ordered BaTe0.5S0.5 (P4/mmm) | revPBE | energy of mixing from BaS and BaTe in the Fm-3m structure 84.74 meV/atom